At the PW91 level, the La-Pt-In compound LaPt₄In (space group F4̄3m, cubic) shows a density of electronic states g(E) within roughly 0.2 eV on either side of the Fermi level of 0.457 states/eV per atom.

At the PBE level, ordered Mg₀.₅Zn₀.₅O (space group P4/mmm, tetragonal) (-1.6% uniaxial strain along [110]) shows an ε(0) of 17.8.

According to LDA, WN (space group I4/mmm) (+2.4% biaxial strain in the (001) plane) has a density of electronic states g(E) within roughly 0.2 eV on either side of the Fermi level of 0.515 states/eV per atom, a total energy per atom referenced to zero strain of 29.23 meV/atom and an average in-plane normal stress (+ tensile, − compressive) of 15.68 GPa.

According to PBEsol, AgCuNiSn (space group Pmm2) has a ΔHf of -0.01 eV per atom.

According to PBEsol, MgCdNF (space group P3m1) (at 6 GPa) has a relative change in volume ΔV/V0 of -6.361 %.

At the PBE level, SnCSi (space group Cm) shows a density of electronic states g(E) within roughly 0.2 eV on either side of the Fermi level of 0.179 states/eV per atom.

According to PBE, a 2D sheet of lithium copper bromide (LiCuBr₂) (+0.5% uniaxial strain in its plane, at right angles to a shortest lattice vector) has an average nearest-neighbor distance ⟨dNN⟩ of 2.522 Å, a thickness between the outermost atoms of 2.785 Å, a minimum distance from Cu to its nearest neighbors of 2.522 Å, a first-shell Cu bond distance (max.) of 2.524 Å and a resulting in-plane strain in the transverse direction of -0.019 %.

At the LDA level, a 2D sheet of ordered Hf₀.₅Zr₀.₅S₂ shows an ionization potential of 6.50 eV.